Computed values

Within DFT-LDA, the (110) surface of TiVMoCo in P4mm (6.4 Å film) is found to have a WF of 4.76 eV.
The (10-11) face of Co2CuSn4 in R-3m (10.5 Å slab) was studied in r2SCAN+rVV10, where its WF equals 4.51 eV.
The (001) face of Ag2Al in C2/c (4.6 Å slab) was studied in HSE06 hybrid DFT (remark: doubtful), where its WF equals 4.51 eV.
The (100) face of CaCuPtGe2 in I-4m2 (8.4 Å slab) was studied in HSE06 hybrid DFT, where its WF equals 3.98 eV.
Within HSE06 hybrid DFT, the (110) surface of Ti2NbIn in P4/mmm (4.7 Å film) is found to have a WF of 4.55 eV.
A (100) thin film of CaPtAl (thickness ≈ 7 Å, Sn substituted for the outermost Al) was studied in DFT (PBEsol), where its WF equals 4.00 eV.
Within r2SCAN meta-GGA, the (100) face of AgIn in P2_1/m (13.0 Å slab) is found to have a WF of 4.04 eV.
The (100) surface of FeCo8 in I4/mmm (14.8 Å film) was studied in HSE06 hybrid DFT (remark: doubtful: the run may have ended in a false, metastable or unconverged electronic or spin state), where its WF equals 4.12 eV.
The (10-10) face of BaLa2Se3 in P-3m1 (15.0 Å slab) was studied in r2SCAN meta-GGA, where its WF equals 3.28 eV.
Within DFT-LDA, the (001) surface of Mg4YAg in Pmma (7.6 Å film) is found to have a WF of 2.91 eV.
Within r2SCAN+SOC, the (100) face of Ti3InN in C2/m (4.4 Å slab) is found to have a WF of 3.86 eV.
The (10-10) face of Hf2Zr7 in P-62m (7.5 Å slab) was studied in r2SCAN meta-GGA, where its WF equals 4.11 eV.